Computed values

formula, symmetry, method, remark, net spin moment [μ_B/atom]
La5YF18, C2, r2SCAN, -, 0.00
RaAg2, P6/mmm, r2SCAN, -, 0.00
Ba4Pd5Si3, R3, r2SCAN, -, 0.00
Heusler Li2CaSn, -, r2SCAN, -, 0.00
Ac4Ge3, I-43d, r2SCAN, -, 0.00
YBeI, P-3m1, r²SCAN+rVV10, -, 0.08
LaZrN2, Fd-3m, r²SCAN+rVV10, -, 0.00
Nb6CoGe, Pm-3, r2SCAN, -, 0.00
Ra2LuSbO6, Fm-3m, HSE06, -, 0.00
Ta2PdGe2, I4/mmm, r2SCAN, the magnetic order is undecided, 0.09
Li2OsP2, P4/mbm, r2SCAN, the magnetic order is undecided, 0.04
TaO2(ClO2), P2_1/m, r²SCAN+rVV10, -, 0.00
LiIn2P2, R-3m, r²SCAN+rVV10, -, 0.00
tellurium dioxide, Fdd2, r2SCAN, -, 0.00
Li2AlF5, Immm, r2SCAN, -, 0.00
Ge2SeI2, R-3m, r²SCAN+D4, -, 0.00